Calculated properties

| formula | space group | lab value | method | result |
|---|---|---|---|---|
| Ti₃Hg₂Cd₃B₄ | No. 187 | - | DFT-r2SCAN | mass density 8.82 g cm⁻³; decomposition energy ΔEd (compound minus competing phases) 35 meV per atom; cohesive energy (E_coh) 4.12 eV per atom; electronic density of states at the Fermi level N(EF) 0.33 per eV per atom |
| TmCd₃ | No. 63 | - | DFT-r2SCAN | mass density 9.35 g cm⁻³; decomposition energy ΔEd (compound minus competing phases) 7 meV per atom; electronic density of states at the Fermi level N(EF) 0.45 per eV per atom |
| Mn₄CoGe₄ | No. 25 | - | DFT-r2SCAN | mass density 6.82 g cm⁻³; cohesive energy (E_coh) 3.80 eV per atom; electronic density of states at the Fermi level N(EF) 0.479 per eV per atom |
| CsSc₂AsS₂ | No. 164 | - | r²SCAN+rVV10 | mass density 4.20 g cm⁻³; decomposition energy ΔEd (compound minus competing phases) 9 meV per atom; cohesive energy (E_coh) 4.94 eV per atom |
| BeSbF5 | Pnma | - | r²SCAN+rVV10 | mass density 3.79 g cm⁻³; cohesive energy (E_coh) 4.50 eV per atom |
| CsTlO2 | I-42d | - | r²SCAN+rVV10 | mass density 7.21 g cm⁻³; decomposition energy ΔEd (compound minus competing phases) 12 meV per atom; cohesive energy (E_coh) 3.34 eV per atom |
| ZnIn₂SnN₄ | No. 121 | - | DFT-r2SCAN | mass density 6.71 g cm⁻³; decomposition energy ΔEd (compound minus competing phases) 20 meV per atom; cohesive energy (E_coh) 3.66 eV per atom |
| CsMg₂Cl₅ | No. 189 | - | r²SCAN+U+rVV10 | mass density 2.71 g cm⁻³ |
| Fe3Al | P63/mmc | Fe3Al (Fm-3m): density = 6.7 g/cm³ | DFT-PBE | mass density 6.65 g cm⁻³; decomposition energy ΔEd (compound minus competing phases) 18 meV per atom; cohesive energy (E_coh) 4.72 eV per atom; electronic density of states at the Fermi level N(EF) 0.58 per eV per atom |
| Mn₂Sb₂O₅ | No. 5 | - | r²SCAN+U | mass density 4.50 g cm⁻³ |
| BaLuO₂Cl | No. 63 | - | DFT-r2SCAN | mass density 6.38 g cm⁻³; decomposition energy ΔEd (compound minus competing phases) 86 meV per atom; cohesive energy (E_coh) 6.00 eV per atom |
| K2Li3CuS3 | Imm2 | - | DFT-r2SCAN | mass density 2.53 g cm⁻³; decomposition energy ΔEd (compound minus competing phases) 51 meV per atom; cohesive energy (E_coh) 3.35 eV per atom |